Formula; System; Theory; Remark; Result
surface reaction CO₂_ads → CO_ads + O_ads on Ru(0001) with 9.8 × 10¹⁴ cm⁻² of preadsorbed O; 1.02 nm² cell; optB88-vdW//rev-vdW-DF2; the same calculation in rev-vdW-DF2 missed its lab check on clean surfaces' barriers; "activation barrier from the adsorbed reactant 0.89 eV; reverse activation barrier from the separately adsorbed products 1.26 eV; energy of the transition state relative to the gas-phase reactant 0.61 eV"
NH₂* → NH* + H* on Al/Ni-terminated NiAl(110); -; RPBE//rev-vdW-DF2; -; activation barrier from the adsorbed reactant 1.09 eV
reaction Ti(CH2)* → Ti* + CH2* on Si-terminated TiSi(210) (axes b < c < a); -; r2SCAN+rVV10//rev-vdW-DF2; the same calculation in rev-vdW-DF2 missed its lab check; activation barrier from the adsorbed reactant 0.51 eV
SiCl₃F_ad → SiCl₂F_ad + Cl_ad on PtSi (011) (Si-terminated, axes b < a < c); -; rev-vdW-DF2; this method missed its lab check; "activation barrier from the adsorbed reactant 0.42 eV; energy of the transition state relative to the gas-phase reactant 0.05 eV"